DFT results

Formula	System	Theory	Remark	Quadrupole coupling C_Q of ¹¹⁵In [MHz]	Field-gradient asymmetry η
a-InGaZnO₄ (cooling rate 3 K/ps)	In atom (neighbours O at 2.03, 2.17, 2.20, 2.28 and 2.42 Å; H at 1.80 Å; nearest metal Ga at 2.96 Å; 1.8 Å from the defect) at interstitial H (charge -1; as H on metal; nearest metals In at 1.8 Å, Zn at 1.9 Å, Zn at 2.1 Å, Zn at 2.3 Å and In at 3.2 Å)	LAK on r²SCAN geometries	such values missed their lab check, which had only other elements; a learned potential made the glass; usually not the lowest form at this charge; includes a lasting rearrangement of the glass	-365	0.60